Computed values

Within r2SCAN+D3(BJ), InGaSe2Te [Cm] (-2.25% biaxial strain in the (001) plane) is found to have a cell parameter a of 6.817 angstrom, a cell parameter along the b axis of 3.939 angstrom, a lattice constant c of 20.23 angstrom, a D_calc of 5.784 g cm⁻³, an average nearest-neighbour interatomic distance of 2.539 angstrom and a smallest first-neighbour distance of gallium of 2.325 angstrom.

Within r²SCAN, tetragonal MgNb2Ni3 [P4/mmm] (+1.6% biaxial strain parallel to (001)) is found to have a cell parameter a of 2.810 angstrom, a lattice constant c of 10.72 angstrom, a D_calc of 7.579 g cm⁻³, an average nearest-neighbour interatomic distance of 2.662 angstrom, a smallest first-neighbour distance of nickel of 2.644 angstrom and a distance from nickel to the furthest atom in its first coordination sphere of 2.810 angstrom.

triclinic GaPSSe3 [P1] was studied in r²SCAN, where its cell parameter a equals 5.767 angstrom, its cell parameter along the b axis equals 5.861 angstrom, its lattice constant c equals 6.112 angstrom, its D_calc equals 3.960 g cm⁻³ and its average nearest-neighbour interatomic distance equals 2.180 angstrom.

tetragonal TaMo4 [I4/m] (+1.2% biaxial strain parallel to (001)) was studied in r²SCAN, where its cell parameter a equals 7.191 angstrom, its lattice constant c equals 3.153 angstrom, its D_calc equals 11.50 g cm⁻³, its average nearest-neighbour interatomic distance equals 2.754 angstrom, its smallest first-neighbour distance of molybdenum equals 2.745 angstrom and its distance from molybdenum to the furthest atom in its first coordination sphere equals 2.790 angstrom.

SrMgZn2F8 [Cmmm] (+2.4% biaxial strain in the (001) plane) was studied in r²SCAN, where its cell parameter a equals 6.853 angstrom, its cell parameter along the b axis equals 7.200 angstrom, its lattice constant c equals 6.532 angstrom, its D_calc equals 4.067 g cm⁻³, its average nearest-neighbour interatomic distance equals 2.062 angstrom and its smallest first-neighbour distance of zinc equals 2.008 angstrom.

monoclinic Sc2TiIr3 [P2/m] was studied in r²SCAN, where its cell parameter a equals 4.378 angstrom, its cell parameter along the b axis equals 3.366 angstrom, its lattice constant c equals 6.887 angstrom, its D_calc equals 12.33 g cm⁻³, its average nearest-neighbour interatomic distance equals 2.716 angstrom and its mean separation ⟨d⟩ between titanium and its 14 closest neighbors equals 2.918 angstrom.

Within r²SCAN, Cu3Al [I4/mmm] is found to have a cell parameter a of 3.603 angstrom, a lattice constant c of 7.426 angstrom, a D_calc of 7.497 g cm⁻³ and an average nearest-neighbour interatomic distance of 2.548 angstrom.

orthorhombic Pt2CuAl [Pmmm] was studied in r²SCAN, where its cell parameter a equals 2.844 angstrom, its cell parameter along the b axis equals 3.420 angstrom, its lattice constant c equals 5.660 angstrom, its D_calc equals 14.50 g cm⁻³ and its average nearest-neighbour interatomic distance equals 2.633 angstrom.